Simulation summary

GeCSi6 (R3), As substituting for Ge, 1 in 4 by DFT-PBE (remark: doubtful) -> electronic density of states near the Fermi level (within about 0.4 eV) 0.211 states/eV per atom
MgAg2 (Fd-3m, no. 227) by DFT-PBE -> electronic density of states near the Fermi level (within about 0.4 eV) 0.396 states/eV per atom
CaCd2C3N6 (C2/m, no. 12) by DFT-PBEsol (remark: doubtful) -> effective mass of electrons 0.72 m_0
MoSiC2 (P6_3mc, no. 186), (11-20)-oriented surface, film thickness 7.7 Å by DFT-r2SCAN -> electronic density of states near the Fermi level (within about 0.2 eV) 0.423 states/eV per atom